formula & case & method & remark & percentage contribution of niobium to the conduction band minimum (CBM) [%] & CBM exchange splitting ΔE$_{ex}$ (minority − majority) [eV] \\
\hline
P63mc ZnO containing 2.6×10²¹ cm⁻³ of Nb_Zn substitutional defects (6.25% of Zn sites) & periodic charge-neutral doping, pristine r2SCAN lattice constants, SOC not included & r2SCAN & not checked against measurements & 2.2 & 0.069 \\